First-principles data

[HSE] K₂AcScTe₄ (P2/m): calculated band gap = 1.91 eV
[r²SCAN] RhTi₃Te₆ (R3̄): calculated band gap = 0.00 eV